DFT results

CsPb(BF4)3 (Cm) | r²SCAN | average Bader volume per Cs atom 39.0 Å³ | average Bader volume per Pb atom 19.8 Å³ | average Bader volume per B atom 1.0 Å³ | average Bader volume per F atom 15.5 Å³
Ba3Pt4In4 (Immm) | r²SCAN | average Bader volume per Ba atom 24.8 Å³ | average Bader volume per Pt atom 29.4 Å³ | average Bader volume per In atom 21.7 Å³
yttrium copper phosphide (YCuP) (P$\bar{6}$m2) | r²SCAN | average Bader volume per Y atom 15.1 Å³ | average Bader volume per Cu atom 15.8 Å³ | average Bader volume per P atom 21.8 Å³
Pt$_{3}$TeO$_{8}$ (P6$_{3}$mc) | r²SCAN | average Bader volume per Pt atom 13.5 Å³ | average Bader volume per Te atom 14.8 Å³ | average Bader volume per O atom 12.2 Å³